Formula & Space group & Case & Method & Remark & Result \\
\hline
wurtzite zinc(II) oxide & P6$_3$mc, no. 186 & H$_\text{i}$–N$_\text{O}$, charge +1, spin 1/2, about Cs symmetry & r2SCAN on HSE06 geometries & - & total net spin on hydrogen atoms 0.04 electrons; total net spin on nitrogen atoms 0.62 electrons; total net spin on oxygen atoms 0.24 electrons; total net spin on zinc atoms 0.10 electrons \\
monoclinic hafnia & P2$_1$/c, no. 14 & H$_\text{i}$–Mg$_\text{Hf}$, charge 0, spin 1/2, about C1 symmetry & DFT-HSE06 & this charge is never the stable one & total net spin on hydrogen atoms 0.00 electrons; total net spin on hafnium atoms -0.03 electrons; total net spin on magnesium atoms 0.00 electrons; total net spin on oxygen atoms 1.03 electrons \\
rutile TiO2 & P42/mnm & interstitial H next to interstitial H, charge 0, spin 1, about C1 symmetry & r2SCAN on HSE06 geometries & - & total net spin on hydrogen atoms 0.00 electrons; total net spin on oxygen atoms 0.02 electrons; total net spin on titanium atoms 1.98 electrons \\
baddeleyite (zirconium dioxide) & - & O$_\text{i}$–H$_\text{i}$, charge 0, spin 1/2, about C1 symmetry & r2SCAN on HSE06 geometries & this charge is never the stable one & total net spin on hydrogen atoms 0.00 electrons; total net spin on oxygen atoms 1.02 electrons; total net spin on zirconium atoms -0.02 electrons \\
α-quartz silicon dioxide & - & H$_\text{i}$–V$_\text{Si}$, charge +1, spin 1, about C1 symmetry & PBEsol on HSE06 geometries & - & total net spin on hydrogen atoms 0.01 electrons; total net spin on oxygen atoms 1.99 electrons; total net spin on silicon atoms 0.00 electrons \\
Si2N2O & Cmc21 & N on O's site next to interstitial H, charge -1, spin 1/2, about Cs symmetry & PBEsol on HSE06 geometries & this charge is never the stable one & total net spin on hydrogen atoms 0.09 electrons; total net spin on nitrogen atoms 0.30 electrons; total net spin on oxygen atoms 0.10 electrons; total net spin on silicon atoms 0.51 electrons \\
hexagonal lanthana & P$\bar{3}$m1, no. 164 & H$_\text{i}$–H$_\text{i}$, charge -1, spin 1/2, about C2 symmetry & r2SCAN on HSE06 geometries & this charge is never the stable one & total net spin on hydrogen atoms 0.62 electrons; total net spin on lanthanum atoms 0.00 electrons; total net spin on oxygen atoms 0.37 electrons \\
β-silicon nitride & P6$_3$/m, no. 176 & H$_\text{i}$–V$_\text{N}$, charge +1, spin 1/2, on the N site with 3 Si at a mean 1.73 Å, about Cs symmetry & DFT-HSE06 & this charge is never the stable one & total net spin on hydrogen atoms 0.21 electrons; total net spin on nitrogen atoms 0.29 electrons; total net spin on silicon atoms 0.49 electrons \\
diamond cubic silicon & Fd$\bar{3}$m, no. 227 & H$_\text{i}$–Pd$_\text{Si}$, charge 0, spin 1/2, about C1 symmetry & r2SCAN on HSE06 geometries & - & total net spin on hydrogen atoms 0.02 electrons; total net spin on palladium atoms 0.17 electrons; total net spin on silicon atoms 0.80 electrons \\
HfSiO4 & I41/amd & interstitial H, charge 0, spin 1/2, about C2 symmetry & r2SCAN on HSE06 geometries & this charge is never the stable one & total net spin on hydrogen atoms 0.58 electrons; total net spin on hafnium atoms 0.02 electrons; total net spin on oxygen atoms 0.40 electrons; total net spin on silicon atoms 0.00 electrons \\
tetragonal SrTiO3 & I4/mcm & vacancy of Sr next to interstitial H, charge 0, spin 1/2, about C1 symmetry & r2SCAN on HSE06 geometries & this charge is never the stable one; some of the distortion may be the host's own & total net spin on hydrogen atoms 0.00 electrons; total net spin on oxygen atoms 1.09 electrons; total net spin on strontium atoms -0.01 electrons; total net spin on titanium atoms -0.08 electrons \\